Simulation summary

With LDA, we obtain for Pb₂RuTaO₆ [P4/mmm, No. 123] (under 5 GPa) (remark: doubtful: the smearing may have much effect on the result) a density of states within about 0.2 eV of the Fermi level of 0.450 states/eV per atom and a largest spin moment on one atom of 0.001 μB.